With r2SCAN, we obtain for C on O's site next to C on O's site in β-Ga2O3 in C2/m (charge +2, at a 3-fold site of O, C1 symmetry, atom: the other of the defect's two C, with 1 C and 1 Ga as neighbours) a ∠C–C–Ga of 137 °.